Simulation summary

| Crystal | Space group | System | Functional | Remark | Result | experiment |
|---|---|---|---|---|---|---|
| ZrNbB2 | Amm2, orthorhombic | - | DFT (r2SCAN) | - | mass density 6.86 g/cm^3; signed distance to the hull of all other phases (positive above) 46 meV atom⁻¹; cohesive energy per atom 6.89 eV/atom; density of states at the Fermi level 0.35 per eV per atom | - |
| Ca4Zr4Ge7RuO28 | P1, triclinic | - | DFT (r2SCAN) | - | calculated band-gap energy 1.42 eV | - |
| BiAsS3 | Pnma, orthorhombic | (100) surface plane | DFT (r2SCAN) | - | ionization potential (IP) 5.69 eV | - |
| BaGe(AsO4)2 | C2/m, monoclinic | - | DFT (r2SCAN) | - | Wulff shape elongation 1.09; particle flatness (Wulff model) 1.299; area fraction of the dominant facet family in the Wulff shape 57 %; average surface energy of the equilibrium crystal shape 0.67 J/m²; formation energy ΔE_f for a 5 nm crystallite -1.811 eV/atom; Wulff crystal sphericity 0.86 | - |
| stannite Cu2CdGeSe4 | - | - | r2SCAN+rVV10 | - | Wulff shape elongation 1; particle flatness (Wulff model) 1.35; average surface energy of the equilibrium crystal shape 0.57 J/m²; formation energy ΔE_f for a 5 nm crystallite -0.297 eV/atom; Wulff crystal sphericity 0.94; area fraction of {001} facets in the Wulff shape 19.5 % | - |
| Ag2Hf(PO4)2 | P-3, trigonal | spin-unpolarized | r2SCANh | - | calculated band-gap energy 3.74 eV | - |
| Hf2CoCuSn2 | I-42d | (213) surface, no spin | DFT (r2SCAN) | may be polar | γ_surf 2.02 J/m² | - |
| Nd2Cd7 | P-3m1, trigonal | (0001) surface plane | RPBE | - | H adsorption energy (RPBE) 0.14 eV; RPBE E_ad(OH) -0.10 eV; RPBE ΔΔE_ads (H − OH) 0.24 eV | - |
| Sr3In8Sn3 | Cm, monoclinic | - | r2SCAN+rVV10 | - | shear elastic modulus 11 GPa; Young's modulus 30 GPa | - |
| BaSrCaWO6 | I-4 | - | hybrid DFT (HSE06) | - | calculated direct gap E_g^dir 4.56 eV; calculated energy gap including spin-orbit interaction 4.54 eV; mass density 6.32 g/cm^3; signed distance to the hull of all other phases (positive above) 15 meV atom⁻¹ | - |
| Cu5O2(AsO4)2 | P-1 | - | r2SCAN+U+rVV10 | - | maximum magnetic moment on an individual atom 0.70 Bohr magnetons; saturation magnetization 0.00 T; energy of the lowest non-ferromagnetic order relative to the ferromagnetic state -12 meV per magnetic atom | - |
| BiZrO3F | P-1, triclinic | (001) surface plane | r2SCAN+rVV10 | - | γ_surf 0.76 J/m² | - |
| CdGaSbTe | Pmn21, orthorhombic | - | r2SCAN+rVV10 | - | magnetic moment per atom 0.00 μB/atom | - |
| CdIn4As4Se | Cm, monoclinic | - | DFT (r2SCAN) | - | E_f -0.45 eV/atom | - |
| zinc-blende BeO | - | - | DFT (r2SCAN) | - | mass density 3.02 g/cm^3; signed distance to the hull of all other phases (positive above) 7 meV atom⁻¹; cohesive energy per atom 6.27 eV/atom | BeO (P63mc): density = 3 g/cm³ (fiber), cohesive energy = 1175 kJ/mol (atomization energy of the solid, per formula unit) |
| LaOsGe3 | I4mm, tetragonal | - | DFT (r2SCAN) | - | shear elastic modulus 55 GPa; Young's modulus 141 GPa | - |